formula & symmetry & system & method & remark & result & measured \\
\hline
Cd5S3Se2 & I-4m2 & - & LDA & - & lowest zone-centre optic mode frequency (negative when imaginary) 29.69 1/cm & - \\
B₆C & R3̄m & - & r²SCAN & - & ΔE_f -0.1 eV per atom & - \\
Sn₃ZrS₇Se & P3m1 & +2.25% [112̄0]/[11̄00] shear strain & rVV10 & without LO-TO splitting & highest-frequency Γ mode without LO–TO splitting 328 1/cm & - \\
CaIrSn3 & I4mm & - & PBEsol & - & basal-plane ρλ 27.13 10⁻¹⁶ Ω m²; ρλ product along [001] 16.33 10⁻¹⁶ Ω m²; polycrystalline Poisson's ratio ν (Hill average) 0.412; longitudinal wave velocity of the polycrystalline aggregate 3.506 km/s; shear sound speed (polycrystalline) 1.354 km/s; Debye temperature Θ_D from the average sound velocity 156.9 K & - \\
GaZnHfMg & Pmmm & - & HSE06 & without LO-TO splitting & highest-frequency Γ mode without LO–TO splitting 296 1/cm & - \\
Nb₂N₂SO & P1̄ & - & r²SCAN & - & cell volume per atom 12 Å³/atom & - \\
t-hafnium oxide & - & (110)-plane biaxial strain: -1.5% & r²SCAN & - & lowest zone-centre optic mode frequency (negative when imaginary) 99.05 1/cm; average κ_L at 300 K 5.906 W/m-K; lattice thermal conductivity κ_⊥ (normal to c) at 300 K 6.407 W/m-K; κ_L,c(300 K) 4.904 W/m-K; mean phonon thermal conductivity κ_ph at 300 K, excluding phonon-isotope scattering 5.912 W/m-K & unstrained HfO2 (phase not stated): thermal conductivity = 1.14 W/(m K) (298 to 698 K), thermal conductivity = 1.7 W/(m K) (typical insulator ceramic) \\
AgAuRb₂S₂ & C2/m & - & r²SCAN & - & cell volume per atom 34 Å³/atom & - \\
PbSTe & P6₃mc & in the unit cell of SnSTe & r²SCAN+rVV10 & - & lowest zone-centre optic mode frequency (negative when imaginary) -33.95 1/cm & - \\
Na6AsPS8 & Pm & - & r²SCAN & - & theoretical density 1.966 g/cm³; mean distance to the closest neighbouring atom 2.334 angstrom; lattice parameter along the a axis 6.760 angstrom; b lattice parameter 8.526 angstrom; cell parameter along the c axis 7.333 angstrom; conventional unit cell angle β 90.25 deg & - \\
Cd₄PdY & F4̄3m & - & PBEsol & doubtful: two programs disagree under PBEsol & cell volume per atom 20 Å³/atom & - \\
CdPbNa₂Cl₆ & R3 & +0.5% uniaxial strain parallel to [11̄00] & PBEsol+D3 & - & cell volume per atom 25 Å³/atom & - \\
In₃MgBa₂ & Cm & (001)-plane biaxial strain: -1.5% & r²SCAN & - & lowest zone-centre optic mode frequency (negative when imaginary) 56.72 1/cm & - \\
Zn₃Pd₂Zr & P4mm & in the unit cell of TiPd₂Zn₃ & r²SCAN & without LO-TO splitting & highest-frequency Γ mode without LO–TO splitting 231 1/cm & - \\
AlKS₂ & P4̄m2 & - & LDA & - & lowest zone-centre optic mode frequency (negative when imaginary) 76.99 1/cm & - \\
RhCo₃As₄ & Pm & - & optB88-vdW & - & D(E) averaged from about 0.4 eV below to about 0.4 eV above E_F 0.631 states/eV per atom; alloy formation enthalpy from the Pnma parent compounds RhAs and CoAs 19.12 meV per atom & - \\